1. t-ZrO₂ (001) slab in vacuum (P42/nmc, 6 cation layers), Miller indices referred to a 3.6 × 3.6 × 5.2 Å cell, 1 HF adsorbed per 26 Å² surface cell on each side: one-shot HSE06 on r²SCAN+rVV10 orbitals and geometries (remark: not checked against measurements) energy of the crystal that it was cut from relative to the bulk monoclinic (P21/c) phase 96.6 meV per cation
2. isolated slab with 5 metal-atom layers built from bulk ferroelectric Pca21 HfO₂ in the (111) orientation, [001] polar axis, 1×2 in-plane cell, 1 F⁻ per 90 Å² cell added to the positive side, each paired with one F replacing O on the negative side: LDA on r²SCAN+rVV10 geometries (remark: not checked against measurements) energy of the crystal that it was cut from relative to the bulk monoclinic (P21/c) phase 48.6 meV per cation, vacuum level at the polarization's positive face minus that at its negative face -0.65 eV